Compound, Space group, Method, Total magnetic moment per atom [μ_B/atom]
BN (boron nitride), Amm2, r2SCAN+D4, 0.00
AcTeSe, P4/nmm, r2SCAN+rVV10, 0.00
Se2Cl2 (selenium monochloride), P2/c, r2SCAN+D4, 0.00
Al3MoSc3Ge2, P-62m, PBEsol, 0.00
InCdLiS2, P3m1, PBEsol, 0.00
WB2Se2S2, P-6m2, rev-vdW-DF2, 0.00
Sn2BiTe2, I4/mmm, r2SCAN, 0.00
Ca4Bi2Te3I2, P-3m1, optB86b-vdW, 0.00